Within HSE06 on r²SCAN+rVV10 geometries, tetragonal HfO2:C (P42/nmc, C at 3.12% of cations) (zero pressure, one Hf31CO64 SQS) (remark: not checked against measurements; the tetragonal cell is distorted, and is tetragonal only on average) is found to have a theoretical E_gap (counting any defect levels) of 6.1 eV.

Within r²SCAN, a Ga atom (bonded to 5 O; to 4 O without the defect; 3.38 Å from the defect) at interstitial H (charge -1; as H on metal; nearest metals Zn at 1.7 Å, In at 1.9 Å, Ga at 2.4 Å, Zn at 3.2 Å and In at 3.3 Å) in amorphous oxide with a metal composition of In:Ga:Zn = 3:1:2 (remark: not checked against measurements; a learned potential made the glass; usually not the lowest form at this charge; without the cell's charged background, about 0.2 eV higher per unit of positive charge; with the core hole its sign may differ) is found to have an initial-state Ga 1s core-level shift (CLS) from the mean Ga binding energy in the defect-free film of -0.15 eV and an initial-state Ga 1s core-level binding energy shift relative to the same atom in the defect-free structure of -0.08 eV.

Within rev-vdW-DF2//r²SCAN+rVV10, SiMe4 adsorbed on Si(111), with one CH3 on each top Si atom (coverage 0.87 per nm², intact) (remark: not checked against measurements) is found to have an adsorbate binding energy E_b (more negative = stronger binding) of -0.27 eV.

a regular Si-Si bond with added Cl near the SiO2/Si(001) interface (model 2) (depth in Si = 1.9 Å, relative to interface 1) was studied in r²SCAN (remark: one site in one model; one charge is only metastable; the passivant doesn't stay bonded at the defect; a lower state of another sort isn't counted; the same calculation in HSE06 missed its lab check), where its E_t − E_v (0/-1), Si equals -0.05 eV.

The reaction Ru(cymene)(chd) → Ru(cymene)* + chd (with one of the surface's OH pulled off it and onto the Ru in the product's settled form; Ru(cymene)(chd) = (1,3-cyclohexadiene)(p-cymene)ruthenium) on Cu2O(100) with 5.6 bridging OH per nm² (a model of copper's native oxide) (1.43 nm² cell) was studied in HSE06-D3(BJ)//r²SCAN+rVV10 (remark: r2SCAN+rVV10 missed its lab check on barriers; a higher saddle may lie on the way; a lower path may exist; the saddle may be that of another motion), where its E_TS − E(separated reactants) equals 1.21 eV.

Within r²SCAN+rVV10, Lu+Nb co-substituted HfO2 with the tetragonal P42/nmc structure (cation-site fractions: 6.25% Lu, 6.25% Nb) (zero pressure, one Hf28Lu2Nb2O64 SQS) is found to have a V/N_cation of 33.21 Å3.

Within r²SCAN+rVV10, 4-layer WS2 with AbA CaC AbA BcB stacking (anion positions in capital letters, lowest atomic plane first) (remark: not checked against measurements) is found to have an absolute Γ-point VBM position (referenced to the vacuum above) of -5.412 eV, a layer-resolved VBM weight (layer 1, numbered bottom to top) of 8 %, a layer-resolved VBM weight (layer 2, numbered bottom to top) of 31 %, a layer-resolved VBM weight (layer 3, numbered bottom to top) of 44 %, a layer-resolved VBM weight (layer 4, numbered bottom to top) of 16 % and a conduction band minimum at 0.53 of the way along Γ–K relative to the top vacuum level of -4.110 eV.

the reaction ring-C6* → chain-C6* on Al-terminated Al3Ta(110) (chain-C6: a chain of bare carbon atoms, ring-C6: a ring of bare carbon atoms) was studied in harmonic transition-state theory on r²SCAN+rVV10//rev-vdW-DF2 (remark: the same calculation in rev-vdW-DF2 missed its lab check on barriers; the surface itself rearranges), where its lg(k_fwd/s⁻¹) at 200 °C equals 8.4, its lg(k_fwd/s⁻¹) at 300 °C equals 9.4, its lg(k_fwd/s⁻¹) at 400 °C equals 10.1 and its decadic logarithm of the backward rate coefficient in s⁻¹ at 300 °C equals -2.3.